Computed values

With r2SCAN+rVV10//rev-vdW-DF2, we obtain for SiH3SiH2SiH2 adsorbed on Si-terminated IrSi(011) (axes b < a < c) with 8.9 Cl per nm² adsorbed beforehand (cell cross-section 1.57 nm^2) (remark: the same calculation in rev-vdW-DF2 missed its lab check on clean surfaces) a ΔE_form (ref. SiH4(g) and H2(g)) of -1.14 eV.
Calculations on atomic O adsorbed on Al-terminated RuAl(100) precovered with 13.0 O per nm² (1.07 nm² cell) with optB88-vdW//rev-vdW-DF2 (remark: the same calculation in rev-vdW-DF2 missed its lab check on clean surfaces; the surface itself rearranges; the layer rearranges into a lower form than its reference; may include a further rebuilding of the surface) yield a ΔE_form (ref. H2O(g) and H2(g)) of -1.10 eV and a ΔE_ads relative to the clean surface (positive = weaker adsorption) of 0.20 eV.
Calculations on SiH3SiHSiH3 on the Si-terminated (10-12) surface of NbSi2 precovered with 9.1 Cl/nm² (cell cross-section 1.53 nm^2) with RPBE//rev-vdW-DF2 (remark: the same calculation in rev-vdW-DF2 missed its lab check on clean surfaces; the surface itself rearranges; the layer rearranges into a higher form than its reference, and a lower one may exist; the layer has a lower arrangement that the search missed; the search may have missed a lower arrangement of the layer; may include a further rebuilding of the surface) yield a ΔE_form (ref. SiH4(g) and H2(g)) of 1.35 eV.
Calculations on an In vacancy in the interfacial region of pseudomorphic In0.5Ga0.5As on InP(001) (2.2 Å into the In0.5Ga0.5As from interface 1, at a site bonded to 4 As, Fermi level at the VBM of In0.5Ga0.5As, against tetragonal In) with HISS (remark: one site in one model; a nearby site is lower; a lower state of another sort isn't counted; a hybrid's energy for a metal is a doubtful reference; not checked against measurements) yield a defect formation energy in charge state -3 of 5.93 eV.